First-principles data

crystal & symmetry & system & measured & theory & remark & theoretical bandgap energy [eV] \\
\hline
Zn3InAlSe6 & R3 & -1.5% biaxial strain in the (0001) plane & - & r²SCAN+D3(BJ) & - & 1.92 \\
Mg2S4Sn & Cmc21 & - & Mg2S4Sn (orthorhombic, Pnma): band gap = 2.05 eV (approximate) & r²SCAN0 & - & 2.51 \\
TaTi5 & P-62m & -1.2% uniaxial strain parallel to [0001] & - & HSE12s & - & 0.00 \\
Bi2Mg4O & I4/mmm & - & - & HSE & - & 0.25 \\
C8H12S4 & P-1 & at 3 GPa & - & mBEEF & - & 1.67 \\
Mn2FeAs & F-43m & -0.5% uniaxial strain along [111] & - & r²SCAN & doubtful & 0.00 \\
lithium tetrachlorogallate & I-4 & under 0.5 GPa & - & GGA-PBEsol & - & 4.39 \\
Ca2O8Si3 & C2/m & +1% biaxial strain parallel to (001), zero out-of-plane strain & - & HSE & - & 6.17 \\